Calculated properties

According to PBE0-D3(BJ)//ωB97X-D3(BJ), the gas-phase dissociation Ta(O)Me2 → Ta(O)Me + CH3 (remark: not checked against measurements) has a bond dissociation energy at 0 K of 3.36 eV. According to CCSD(T)//ωB97X-D3(BJ), the reaction SeOBr(g) → SeO(g) + Br(g) (remark: not checked against measurements) has a bond dissociation energy at 0 K of 1.74 eV. At the B2GP-PLYP-D3(BJ)//ωB97X-D3(BJ) level, the gas-phase dissociation InMe2(StBu) → InMe2 + StBu (remark: not checked against measurements) shows a bond dissociation energy at 0 K of 3.23 eV. At the PBE0-D3(BJ)//ωB97X-D3(BJ) level, the gas-phase dissociation BMe(NMe2) → B(NMe2) + CH3 (remark: not checked against measurements) shows a bond dissociation energy at 0 K of 3.15 eV. According to PBE0-D3(BJ)//ωB97X-D3(BJ), the reaction GeClBr(g) → GeCl(g) + Br(g) (remark: not checked against measurements) has a bond dissociation energy at 0 K of 3.50 eV. At the CCSD(T)//ωB97X-D3(BJ) level, the gas-phase dissociation Mo(CO)(CNMe) → Mo(CO) + CNMe (CNMe: methyl isocyanide) (remark: not checked against measurements; some of this molecule's thresholds have a large triples correction; a ground state's spin is unsure) shows a bond dissociation energy at 0 K of 1.79 eV. At the B2GP-PLYP-D3(BJ)//ωB97X-D3(BJ) level, the gas-phase dissociation Ta(OMe)5 → Ta(OMe)4 + OCH3 (remark: not checked against measurements) shows a bond dissociation energy at 0 K of 4.56 eV. At the ωB97M-V//ωB97X-D3(BJ) level, the gas-phase dissociation ZnCl(hfac) → ZnCl + hfac (hfac: hexafluoroacetylacetonato) (remark: not checked against measurements) shows a bond dissociation energy at 0 K of 4.25 eV. At the ωB97M-V//ωB97X-D3(BJ) level, the gas-phase dissociation AuMe → Au + CH3 (remark: not checked against measurements) shows a bond dissociation energy at 0 K of 2.51 eV. According to CCSD(T)//ωB97X-D3(BJ), the reaction GaOI(g) → GaI(g) + O(g) (remark: not checked against measurements) has a bond dissociation energy at 0 K of 3.34 eV. At the PBE0-D3(BJ)//ωB97X-D3(BJ) level, the gas-phase dissociation SiH2(NHtBu) → SiH(NHtBu) + H (remark: not checked against measurements) shows a bond dissociation energy at 0 K of 2.21 eV. According to r2SCAN-D4//ωB97X-D3(BJ), the gas-phase dissociation PdOCl → PdCl + O (remark: not checked against measurements) has a bond dissociation energy at 0 K of 3.25 eV. According to ωB97M-V//ωB97X-D3(BJ), the gas-phase dissociation Zn(vinyl)2 → Zn(vinyl) + C2H3 (remark: not checked against measurements) has a bond dissociation energy at 0 K of 3.53 eV. At the CCSD(T)//ωB97X-D3(BJ) level, the gas-phase dissociation Ru(allyl)(CO) → Ru(allyl) + CO (remark: not checked against measurements; some of this molecule's thresholds have a large triples correction) shows a bond dissociation energy at 0 K of 2.11 eV. At the PBE0-D3(BJ)//ωB97X-D3(BJ) level, the gas-phase dissociation TiCl3(NEtMe) → TiCl3 + NEtMe (remark: not checked against measurements) shows a bond dissociation energy at 0 K of 3.00 eV. At the PBE0-D3(BJ)//ωB97X-D3(BJ) level, the gas-phase dissociation InMe → In + CH3 (remark: not checked against measurements) shows a bond dissociation energy at 0 K of 2.14 eV. According to PBE0-D3(BJ)//ωB97X-D3(BJ), InCl2(NC4H8)(g) dissociating to InCl2(g) and NC4H8(g) (ligand: pyrrolidino) (remark: not checked against measurements) has a bond dissociation energy at 0 K of 2.14 eV. At the ωB97M-V//ωB97X-D3(BJ) level, Cu(O2CH)2(g) dissociating to Cu(O2CH)(g) and O2CH(g) (remark: not checked against measurements) shows a bond dissociation energy at 0 K of 3.54 eV. According to B2GP-PLYP-D3(BJ)//ωB97X-D3(BJ), the gas-phase dissociation AsMe2 → AsMe + CH3 (remark: not checked against measurements) has a bond dissociation energy at 0 K of 2.47 eV. According to PBE0-D3(BJ)//ωB97X-D3(BJ), the gas-phase dissociation SeHEt → SeH + C2H5 (remark: not checked against measurements) has a bond dissociation energy at 0 K of 2.58 eV. At the CCSD(T)//ωB97X-D3(BJ) level, the gas-phase dissociation CoOI → CoO + I (remark: not checked against measurements) shows a bond dissociation energy at 0 K of 2.76 eV. At the CCSD(T)//ωB97X-D3(BJ) level, the gas-phase dissociation NEtMe2 → NMe2 + C2H5 (parent molecule: ethyldimethylamine) (remark: not checked against measurements) shows a bond dissociation energy at 0 K of 3.31 eV. At the PBE0-D3(BJ)//ωB97X-D3(BJ) level, the reaction C2F3Br(g) → CFBrCF(g) + F(g) (parent molecule: bromotrifluoroethylene) (remark: not checked against measurements) shows a bond dissociation energy at 0 K of 5.31 eV. According to ωB97M-V//ωB97X-D3(BJ), the reaction CCl2I2(g) → CCl2I(g) + I(g) (remark: not checked against measurements) has a bond dissociation energy at 0 K of 1.55 eV. According to ωB97M-V//ωB97X-D3(BJ), the gas-phase dissociation BaMe → Ba + CH3 (remark: not checked against measurements) has a bond dissociation energy at 0 K of 1.70 eV. At the r2SCAN-D4//ωB97X-D3(BJ) level, the gas-phase dissociation Hf(OMe)4(CO) → Hf(OMe)4 + CO (remark: not checked against measurements) shows a bond dissociation energy at 0 K of 0.12 eV. According to ωB97M-V//ωB97X-D3(BJ), the reaction SiFBr2(g) → SiBr2(g) + F(g) (remark: not checked against measurements) has a bond dissociation energy at 0 K of 4.50 eV. At the r2SCAN-D4//ωB97X-D3(BJ) level, Mo(CO)5(PF3)(g) dissociating to Mo(CO)4(PF3)(g) and CO(g) (remark: not checked against measurements) shows a bond dissociation energy at 0 K of 1.79 eV. According to CCSD(T)//ωB97X-D3(BJ), Pt(CO)2(g) dissociating to Pt(CO)(g) and CO(g) (remark: not checked against measurements) has a bond dissociation energy at 0 K of 1.99 eV. At the ωB97M-V//ωB97X-D3(BJ) level, the reaction H2O2(g) → HO2(g) + H(g) (parent molecule: hydrogen peroxide) (remark: not checked against measurements) shows a bond dissociation energy at 0 K of 3.58 eV. At the PBE0-D3(BJ)//ωB97X-D3(BJ) level, the gas-phase dissociation SeOF2 → SeOF + F (remark: not checked against measurements) shows a bond dissociation energy at 0 K of 3.59 eV. According to ωB97M-V//ωB97X-D3(BJ), the gas-phase dissociation GeCl3(NHtBu) → GeCl2(NHtBu) + Cl (remark: not checked against measurements) has a bond dissociation energy at 0 K of 3.86 eV.